{"formula": "gaseous AlH(N(CH3)2)2", "xc": "ωB97X-D3(BJ)", "dipole moment μ [D]": 0.94}
{"formula": "gaseous ReO3", "case": "name: rhenium trioxide", "xc": "ωB97M-V without VV10//ωB97X-D3(BJ)", "μ [D]": 1.84}
{"formula": "gaseous BBr", "case": "name: boron monobromide", "xc": "ωB97M-V without VV10//ωB97X-D3(BJ)", "μ [D]": 1.40, "mean static electronic polarizability volume α′ [Å^3]": 6.07}
{"formula": "gaseous Ta(NH2)4", "case": "name: tetraamidotantalum", "xc": "ωB97M-V without VV10//ωB97X-D3(BJ)", "μ [D]": 0.00}
{"formula": "neutral H atom interacting with a neutral Pb atom in vacuum", "case": "lowest-energy state found, μ > 0 for Pb(δ+) polarity", "xc": "scalar-relativistic r²SCAN", "dipole moment at a separation of 0.3 Å [D]": -0.02, "dipole moment at a separation of 0.35 Å [D]": -0.02, "dipole moment at a separation of 0.4 Å [D]": -0.01, "dipole moment at a separation of 0.45 Å [D]": -0.02, "dipole moment at a separation of 0.5 Å [D]": -0.05, "dipole moment at a separation of 0.6 Å [D]": -0.18}
{"formula": "neutral Cr atom interacting with a neutral As atom in vacuum", "case": "lowest-energy state found, μ > 0 for As(δ+) polarity", "xc": "scalar-relativistic r²SCAN", "dipole moment at a separation of 0.25 Å [D]": 0.82, "dipole moment at a separation of 0.3 Å [D]": 1.18, "dipole moment at a separation of 0.35 Å [D]": 0.90, "dipole moment at a separation of 0.4 Å [D]": -1.19, "dipole moment at a separation of 0.45 Å [D]": -1.34, "dipole moment at a separation of 0.5 Å [D]": -1.21}
{"formula": "neutral Ar atom interacting with a neutral Tc atom in vacuum", "case": "lowest-energy state found, μ > 0 for Tc(δ+) polarity", "xc": "scalar-relativistic r²SCAN", "dipole moment at a separation of 1.2 Å [D]": 0.82, "dipole moment at a separation of 1.3 Å [D]": 0.84, "dipole moment at a separation of 1.4 Å [D]": 0.68, "dipole moment at a separation of 1.5 Å [D]": 0.46, "dipole moment at a separation of 1.6 Å [D]": 0.25, "dipole moment at a separation of 1.8 Å [D]": -0.11}
{"formula": "gaseous TiHBr3", "xc": "PBE0-D3(BJ)", "electric dipole moment [D]": 0.32, "highest occupied molecular orbital (HOMO) energy [eV]": -8.80, "calculated ΔE_HOMO-LUMO [eV]": 5.40, "zero-point energy (ZPE) [kJ mol⁻¹]": 24.6, "S°(298 K) [J/(mol K)]": 365, "wavenumber of the strongest IR-active mode in the harmonic approximation [cm^-1]": 518}
{"formula": "gaseous TeCl(NMe2)", "case": "name: chloro(dimethylamido)tellurium", "xc": "ωB97M-V without VV10//ωB97X-D3(BJ)", "μ [D]": 2.35}
{"formula": "neutral Ni atom interacting with a neutral Pd atom in vacuum", "case": "lowest-energy state found, μ > 0 for Pd(δ+) polarity", "xc": "scalar-relativistic r²SCAN", "dipole moment at a separation of 1.3 Å [D]": 1.43, "dipole moment at a separation of 1.4 Å [D]": 1.09, "dipole moment at a separation of 1.5 Å [D]": 0.45, "dipole moment at a separation of 1.6 Å [D]": 0.46, "dipole moment at a separation of 1.8 Å [D]": 0.37, "dipole moment at a separation of 2 Å [D]": 0.27}
{"formula": "neutral Ge atom interacting with a neutral In atom in vacuum", "case": "lowest-energy state found, μ > 0 for In(δ+) polarity", "xc": "scalar-relativistic r²SCAN", "dipole moment at a separation of 0.8 Å [D]": -1.57, "dipole moment at a separation of 0.9 Å [D]": -0.43, "dipole moment at a separation of 1 Å [D]": 0.22, "dipole moment at a separation of 1.1 Å [D]": -0.23, "dipole moment at a separation of 1.2 Å [D]": 0.08, "dipole moment at a separation of 1.3 Å [D]": 0.34}
{"formula": "gaseous RuH(C2H5)(SiH3)Cp(CO)", "xc": "ωB97X-D3(BJ)", "dipole moment μ [D]": 3.40}
{"formula": "gaseous SbCl3(OH2)", "xc": "PBE0-D3(BJ)", "electric dipole moment [D]": 3.10, "highest occupied molecular orbital (HOMO) energy [eV]": -8.32, "calculated ΔE_HOMO-LUMO [eV]": 6.44, "zero-point energy (ZPE) [kJ mol⁻¹]": 72.6, "S°(298 K) [J/(mol K)]": 408, "wavenumber of the strongest IR-active mode in the harmonic approximation [cm^-1]": 417}
{"formula": "neutral Kr atom interacting with a neutral Cd atom in vacuum", "case": "lowest-energy state found, μ > 0 for Cd(δ+) polarity", "xc": "scalar-relativistic r²SCAN", "dipole moment at a separation of 3.5 Å [D]": -0.50}
{"formula": "neutral V atom interacting with a neutral Cr atom in vacuum", "case": "lowest-energy state found, μ > 0 for Cr(δ+) polarity", "xc": "scalar-relativistic r²SCAN", "dipole moment at a separation of 1.8 Å [D]": -0.17}
{"formula": "an isolated pair of neutral Cl and Y atoms", "case": "lowest electronic state found, positive if the Y end is positive", "xc": "scalar-relativistic r²SCAN", "dipole moment at a separation of 0.5 Å [D]": 1.93, "dipole moment at a separation of 0.6 Å [D]": 2.60, "dipole moment at a separation of 0.7 Å [D]": 2.25, "dipole moment at a separation of 0.8 Å [D]": 1.61, "dipole moment at a separation of 0.9 Å [D]": 1.26, "dipole moment at a separation of 1 Å [D]": 1.18}